Crystal, Space group, Case, Method, Remark, Result, experiment
rhombohedral potassium zinc antimonide K4ZnSb2, #166, -, PET-OMAD-S (machine-learned potential), -, G_VRH 3.01 GPa; Hill Young's modulus EH 8.36 GPa; C11 21.17 GPa; C12 7.86 GPa; C13 6.23 GPa; C33 31.20 GPa, -
Ga2AlP2Sb, Cm, -, PET-OMAD-S (machine-learned potential), without LO-TO splitting, highest phonon wavenumber at q = 0 (without LO–TO splitting) 420 cm^-1, -
monoclinic francium aluminum sulfide FrAlS2, #15, -, PBEsol, without LO-TO splitting, highest phonon wavenumber at q = 0 (without LO–TO splitting) 514 cm^-1, -
Ir2PtCu2Al3, Cmm2, -, PBEsol, without LO-TO splitting, highest phonon wavenumber at q = 0 (without LO–TO splitting) 403 cm^-1, -
trigonal CaScAg2Pb2 intermetallic, #164, lattice parameters set to CaScCu2Pb2 values, PBEsol, without LO-TO splitting, highest phonon wavenumber at q = 0 (without LO–TO splitting) 223 cm^-1, -
tetragonal lithium mercury aluminum selenide LiHg2AlSe4, #82, -, r²SCAN, -, directionally averaged hole effective mass (harmonic mean) 0.394 m0, -
tetragonal Rb4TeSe, #123, -, HSE06, -, volume per atom 47.9 Å³ per atom, -
cubic MnIr2Al intermetallic, #225, lattice parameters set to MnCo2Al values, PBEsol+DMFT, -, largest local d moment surviving at long times in the paramagnet 3.300 Bohr magnetons; maximum instantaneous local moment of a d shell 3.503 Bohr magnetons, -
cubic TaTiW2 intermetallic, #225, -, PET-OMAD-S (machine-learned potential), -, K0 206 GPa, -
hexagonal ruthenium boride RuB, #187, ε_biax = -1% in the (10-10) plane, SG4, -, volume per atom 9.8 Å³ per atom, -
YAsO3, R3m, -, HSE06, -, computed band gap 5.55 eV, -
tetragonal niobium nickel germanide NbNiGe, #139, -, vdW-DF-cx, -, "near-Fermi-level density of states (DOS, window half-width ≈ 0.2 eV) 0.717 states/eV per atom", -
KSbO2, C2/c, -, SevenNet-l3i5+D3(BJ) (machine-learned potential), doubtful: it relaxed to a cell whose proportions differ from the given one's by over 8%, E_f -1.62 eV/atom, -
cinnabar (HgS), -, -, DD-RSH-CAM, -, computed band gap 2.07 eV, band gap = 2.0 eV (red form)
tetragonal Lu4Ir2AgAuC2, #139, -, TPSS, -, "near-Fermi-level density of states (DOS, window half-width ≈ 0.2 eV) 0.278 states/eV per atom", -
rhombohedral SrAg2Ga intermetallic, #166, -, OFR2, -, "near-Fermi-level density of states (DOS, window half-width ≈ 0.2 eV) 0.488 states/eV per atom; Fermi velocity averaged over the Fermi surface 6.874 10⁵ m/s", -